amorphous HfO2 with 6.7 OH per nm², reaction Si2H6 → SiH3* + SiH3*, 1.19 nm² cell
functional: HSE06-D3(BJ)//r2SCAN+rVV10
remark: r2SCAN+rVV10 missed its lab check on barriers; one patch of a glass that a learned potential made; other bonds change too
activation barrier relative to the adsorbed state: 0.71 eV
ETS − E(separated reactants): -0.08 eV

TiN(111), with a full layer of O in the places of the next N, and H on one O in three, carrying the product of O-H* + Ru(EtCp)2 → O-Ru(EtCp)* + EtCpH, reaction Ru(EtCp)* + H2 → RuH* + EtCpH, slab cell with a surface area of 0.93 nm²
functional: rev-vdW-DF2//r2SCAN+rVV10
remark: not checked against measurements; a lower path may exist; a structure isn't fully relaxed; its electronic state is in doubt; the precursor's own reaction is doubtful
ETS − E(separated reactants): 1.11 eV